Simulation summary

According to DFT-r2SCAN, the (101) AuAg₂S₂ surface [I4/mmm, #139] (film 7.2 angstroms in thickness) has a mean distance to the nearest neighbour of 2.385 Å, a distance between the film's outermost nuclei of 5.550 Å and a shortest distance between two atoms of 2.278 Å.